First-principles data

formula & space group & case & functional & remark & result \\
\hline
Zn2SrN2 & P-3m1, #164 & (10-10) surface, outermost layer half a layer of Sr, subsurface ZnN & DFT (r2SCAN) & The ionisation energy lies outside the usual range, so it may be wrong & shift of the outer Sr atoms toward the vacuum, relative to the slab midplane 0.11 Å \\
Ca2PdCu & P21/m & (100) surface, ending in 2 Ca over PdCu & DFT (r2SCAN) & - & shift of the outer Ca atoms toward the vacuum, relative to the slab midplane -0.02 Å \\
DyP5 & P2_1/m, #11 & (010) surface, outermost layer half a layer of DyP, subsurface P & DFT (r2SCAN) & - & shift of the outer Dy atoms toward the vacuum, relative to the slab midplane -0.57 Å; shift of the outer P atoms toward the vacuum, relative to the slab midplane 0.23 Å \\
C49 TiSi2 & Cmcm, #63 & (001) surface, outermost layer half a layer of TiSi2, subsurface TiSi2 & DFT (r2SCAN) & - & shift of the outer Ti atoms toward the vacuum, relative to the slab midplane -0.12 Å \\
Co13Fe2 & P-1, #2 & (02-3) surface, outermost layer Co13Fe2, subsurface Co13Fe2 & DFT (r2SCAN) & - & shift of the outer Fe atoms toward the vacuum, relative to the slab midplane 0.07 Å; shift of the outer Co atoms toward the vacuum, relative to the slab midplane -0.06 Å \\
C12H8Ag2FeN8 & C2/c, #15 & (001) surface, outermost layer half a layer of Ag, subsurface CH & r2SCAN+rVV10 & - & shift of the outer Ag atoms toward the vacuum, relative to the slab midplane -0.80 Å \\
Ga2CaAs2 & R-3m, #166 & (01-12) surface, outermost layer half a layer of Ca, subsurface Ga & DFT (r2SCAN) & - & shift of the outer Ca atoms toward the vacuum, relative to the slab midplane -0.42 Å \\
Zr2La2O7 & C2/m, #12 & (111) surface, outermost layer O, subsurface O and La & DFT (r2SCAN) & - & shift of the outer O atoms toward the vacuum, relative to the slab midplane -0.08 Å \\